According to r2SCAN, Ti-site Mn at the (011) twin boundary in the C54 phase of TiSi₂ (areal solute density 1/1.13 nm⁻², indices referred to a cell with a < b < c) (remark: not checked against measurements) has a solute segregation energy to the energetically preferred site from a substitutional site in bulk TiSi₂ (negative if bound) of 0.03 eV.